Computed values

Formula	Symmetry	Method	Result
ZnCo2Ta2	P4/mbm, tetragonal	r2SCAN meta-GGA	average volume per atom 14.2 Å^3/atom
RhGaCa2O6	P21/c, monoclinic	r2SCAN meta-GGA	elastic stiffness constant C46 -3.5 GPa